DFT results

BaZnSb2O5 (C2/c) | the learned potential PET-MAD, at its own relaxed structure and not DFT's | equilibrium volume predicted by a machine-learned interatomic potential 18.49 A^3/atom | formation energy ΔEf with structures relaxed and evaluated by a machine-learned interatomic potential -1.872 eV atom⁻¹ | ΔE_MLIP vs. competing phases (all phases MLIP-relaxed) 33 meV per atom